Simulation summary

1. Al7P5Sb2 (space group R3m): r²SCAN lowest optical phonon frequency at Γ (imaginary shown as negative) 39.08 1/cm
2. TaMoAuPt (space group Pmmm, #47), using the TaMoRhPt cell parameters: HSE lowest optical phonon frequency at Γ (imaginary shown as negative) 93.82 1/cm